DFT results

According to the Boltzmann equation for a metal (on r2SCAN's electron-phonon coupling, with PBEsol's spin-orbit correction), rhombohedral Pd<sub>6</sub>La<sub>2</sub>Sb (space group R-3m) (spin-orbit: if heavy) has a resistivity due to electron-phonon scattering at room temperature of 56.28 micro-ohm cm, a lowest principal value of ρ<sub>e</sub>-ph at room temperature from r2SCAN with any correction for spin-orbit interaction of 42.41 micro-ohm cm, a maximum-to-minimum directional resistivity ratio from r2SCAN with any spin-orbit coupling correction of 1.59, a r2SCAN electron mean free path at room temperature, including any spin-orbit correction of 3.8 nm, an electron Drude lifetime τ<sub>D</sub> at room temperature from r2SCAN, with spin–orbit correction if any of 7.9 fs and an electrical resistivity of a square nanowire 8 nm wide at room temperature (r2SCAN, with any SOC correction) of 61.5 micro-ohm cm.

According to the Boltzmann equation for a metal (on r2SCAN's electron-phonon coupling, with PBEsol's spin-orbit correction), rock salt InTe (spin-orbit: if heavy) has a resistivity due to electron-phonon scattering at room temperature of 24.54 micro-ohm cm, a lowest principal value of ρ<sub>e</sub>-ph at room temperature from r2SCAN with any correction for spin-orbit interaction of 24.54 micro-ohm cm, a maximum-to-minimum directional resistivity ratio from r2SCAN with any spin-orbit coupling correction of 1.00, a r2SCAN electron mean free path at room temperature, including any spin-orbit correction of 5.2 nm, an electron Drude lifetime τ<sub>D</sub> at room temperature from r2SCAN, with spin–orbit correction if any of 4.6 fs and an electrical resistivity of a square nanowire 8 nm wide at room temperature (r2SCAN, with any SOC correction) of 34.8 micro-ohm cm.

According to phonons alone in r2SCAN, at 300 K, hexagonal Al<sub>3</sub>ZnMg<sub>2</sub> (space group P6<sub>3</sub>/mmc) (spin-orbit: if heavy) has a resistivity due to electron-phonon scattering at room temperature of 10.78 micro-ohm cm and a r2SCAN electron mean free path at room temperature, including any spin-orbit correction of 10.0 nm.

According to phonons alone in r2SCAN, at 300 K, orthorhombic Cu<sub>3</sub>Ni<sub>3</sub>Ti<sub>2</sub> (space group Pmm2) (spin-orbit: if heavy) has a resistivity due to electron-phonon scattering at room temperature of 19.00 micro-ohm cm and a r2SCAN electron mean free path at room temperature, including any spin-orbit correction of 8.2 nm.

According to the Boltzmann equation for a metal (on r2SCAN's electron-phonon coupling, with PBEsol's spin-orbit correction), ThAuAl2 (space group Cmcm) (spin-orbit: if heavy) has a resistivity due to electron-phonon scattering at room temperature of 73.82 micro-ohm cm, a lowest principal value of ρ<sub>e</sub>-ph at room temperature from r2SCAN with any correction for spin-orbit interaction of 54.28 micro-ohm cm, a maximum-to-minimum directional resistivity ratio from r2SCAN with any spin-orbit coupling correction of 1.79, a r2SCAN electron mean free path at room temperature, including any spin-orbit correction of 3.8 nm, an electron Drude lifetime τ<sub>D</sub> at room temperature from r2SCAN, with spin–orbit correction if any of 6.5 fs and an electrical resistivity of a square nanowire 8 nm wide at room temperature (r2SCAN, with any SOC correction) of 75.6 micro-ohm cm.

At the phonons alone in r2SCAN, at 300 K level, tetragonal AlNi<sub>2</sub>Ge<sub>3</sub> (space group P-4m2) (spin-orbit: if heavy) shows a resistivity due to electron-phonon scattering at room temperature of 11.59 micro-ohm cm and an electronic mean free path ℓ at room temperature of 12.2 nm.

At the phonons alone in r2SCAN, at 300 K level, rhombohedral In<sub>5</sub>MgS<sub>8</sub> (space group R-3m) (spin-orbit: if heavy) shows a resistivity due to electron-phonon scattering at room temperature of 74.64 micro-ohm cm and a r2SCAN electron mean free path at room temperature, including any spin-orbit correction of 5.2 nm.

At the phonons alone in PBEsol, with the spins held in order, at 300 K level, MnCo5Al4 (space group R-3m) shows a resistivity due to electron-phonon scattering at room temperature of 47.36 micro-ohm cm and an electron MFP for e-ph scattering ℓ<sub>e</sub>-ph(300 K) of 6.6 nm.